triclinic MgBeSnPbAs$_{4}$ (space group P1) | SCAN0 (remark: doubtful: it includes the strain energy of another functional's geometry) | energy relative to the I-4 order: -5.174 meV/atom
orthorhombic ordered Al$_{2}$SiSe$_{0.5}$S$_{0.5}$ (space group Aem2) | PBE0 (remark: doubtful: it includes the strain energy of another functional's geometry) | energy relative to the I-4 order: 33.35 meV/atom
triclinic ordered MgSe$_{0.25}$S$_{0.25}$Te$_{0.5}$ (space group P1) | DFT-LDA (remark: doubtful: it includes the strain energy of another functional's geometry) | energy relative to the I-4 order: 13.69 meV/atom